{"formula": "monoclinic Nb₂ZnCdS₇", "sg": "#5", "xc": "GGA-PBEsol", "unit cell dimension a [Å]": 7.463, "unit cell dimension b [Å]": 10.76, "unit-cell edge length c [Å]": 6.408, "calculated density [g cm⁻³]": 3.835, "mean NN distance [Å]": 2.289, "β angle of the conventional unit cell [deg]": 98.35}